| Compound | Space group | Functional | Remark | Result |
|---|---|---|---|---|
| SiBiP | Cc | r2SCAN+rVV10 | - | elastic stiffness constant C44 41.5 GPa; elastic stiffness constant C55 25.8 GPa; elastic stiffness constant C66 10.5 GPa; elastic stiffness constant C15 5.0 GPa; elastic stiffness constant C25 -15.6 GPa; elastic stiffness constant C35 -37.2 GPa |
| V₄CoNiO₁₂ | P1 | r2SCAN+U | - | elastic stiffness constant C45 -3.3 GPa; elastic stiffness constant C46 -4.3 GPa; elastic stiffness constant C56 -0.9 GPa |
| CrWZr | Imma | r2SCAN | - | elastic stiffness constant C44 72.6 GPa; elastic stiffness constant C55 62.0 GPa; elastic stiffness constant C66 58.9 GPa |
| BiSrF₇ | P2₁/m | r2SCAN | - | elastic stiffness constant C44 24.7 GPa; elastic stiffness constant C55 37.4 GPa; elastic stiffness constant C66 25.5 GPa; elastic stiffness constant C15 -5.5 GPa; elastic stiffness constant C25 -1.0 GPa; elastic stiffness constant C35 9.0 GPa |
| SnGeO₃ | P2₁/c | r2SCAN+rVV10 | elastically unstable | elastic stiffness constant C46 -5.8 GPa |
| Sn₂Cd₂AsP₃ | C2 | r2SCAN+rVV10 | - | elastic stiffness constant C46 0.1 GPa |
| GaAg₂SrF₈ | P2/m | r2SCAN | - | elastic stiffness constant C11 45.8 GPa; elastic stiffness constant C12 42.4 GPa; elastic stiffness constant C13 23.8 GPa; elastic stiffness constant C22 153 GPa; elastic stiffness constant C23 43.1 GPa; elastic stiffness constant C33 81.1 GPa |
| IrMgGe | Pnma | r2SCAN | - | elastic stiffness constant C44 29.2 GPa; elastic stiffness constant C55 60.2 GPa; elastic stiffness constant C66 42.6 GPa |
| NiAgF₃ | Pnma | r2SCAN+U | - | elastic stiffness constant C11 136 GPa; elastic stiffness constant C12 76.6 GPa; elastic stiffness constant C13 85.3 GPa; elastic stiffness constant C22 139 GPa; elastic stiffness constant C23 93.5 GPa; elastic stiffness constant C33 143 GPa |
| Ir₂Mg₃La | C2/m | r2SCAN | - | elastic stiffness constant C44 40.3 GPa; elastic stiffness constant C55 21.3 GPa; elastic stiffness constant C66 21.1 GPa; elastic stiffness constant C15 9.5 GPa; elastic stiffness constant C25 -0.1 GPa; elastic stiffness constant C35 3.2 GPa |
| Bi₆PtBa₂ | P-3m1 | r2SCAN+rVV10 | - | elastic stiffness constant C11 64.3 GPa; elastic stiffness constant C12 38.2 GPa; elastic stiffness constant C13 42.0 GPa; elastic stiffness constant C33 62.3 GPa; elastic stiffness constant C44 3.9 GPa; elastic stiffness constant C14 2.5 GPa |
| V₂In₂O₇ | Cm | r2SCAN+U | - | elastic stiffness constant C44 51.1 GPa; elastic stiffness constant C55 54.5 GPa; elastic stiffness constant C66 48.3 GPa; elastic stiffness constant C15 2.1 GPa; elastic stiffness constant C25 20.9 GPa; elastic stiffness constant C35 1.2 GPa |